DFT results

According to GGA-PBEsol, FeCoPtNi in Pmmm (-1% biaxial strain in the (001) plane) has a mean density of states in a window of roughly ±0.2 eV centred on EF of 0.698 states/eV per atom, a spin polarization ratio near the Fermi energy of -38.19 %, a largest local spin magnetic moment μ_spin of 2.815 μ_B, a strain energy of 2.768 meV per atom and a half-trace of the in-plane stress tensor (compression negative) of -3.489 GPa.
At the LAK level, hexagonal SnCs4PI3 in P-6m2 (uniaxial [0001] strain of +1.5%, laterally clamped) shows a calculated energy gap of 0.00 eV.
According to r²SCAN, monoclinic ordered Hf0.5Ti0.5O2 in C2/m (remark: doubtful) has a direction-averaged hole mass mh (harmonic mean) of 1.998 mₑ.
According to GGA-PBE, SnGeSi10 in Cm (-2% biaxial strain in the (100) plane) has a direction-averaged hole mass mh (harmonic mean) of 0.206 mₑ, a strain energy of 11.04 meV per atom and a half-trace of the in-plane stress tensor (compression negative) of -4.104 GPa.
According to GGA-PBE, tetragonal Pb2ZrTiO6 (PZT 50/50) in P4/mmm (at 1.5 gigapascals) has a direction-averaged hole mass mh (harmonic mean) of 0.413 mₑ.
At the r²SCAN level, trigonal Al2HgCSi in P3m1 (at 3 gigapascals) shows a V/N of 17.2 Å3/atom.
At the GGA-PBE level, orthorhombic ordered Sn0.5Ge0.5O2 in Cmmm (biaxially strained by +1% in the (001) plane) (remark: without LO-TO splitting) shows a top zone-centre optical mode of 727 cm-1.
At the revPBE level, monoclinic Sn2Cu5Ag in Pm (uniaxial strain ε = +1.6% along [001]) shows a mean density of states in a window of roughly ±0.2 eV centred on EF of 0.253 states/eV per atom.
At the GGA-PBE level, tetragonal RuBa2O4 in I4/mmm (at the lattice parameters of Sr2RuO4) shows a mean density of states in a window of roughly ±0.2 eV centred on EF of 0.526 states/eV per atom.
According to HSE, orthorhombic AlInSc2N4 in Pmmm has a calculated minimum direct band gap of 2.006 eV.
According to GGA-PBE, Cu2RhPt in P3m1 has a net spin moment of 0.11 μ_B/atom.
At the SevenNet-0 (machine-learned potential) level, orthorhombic AlCoRu in Cmcm (biaxially strained by +2% in the (001) plane) shows a V/N of 13.0 Å3/atom.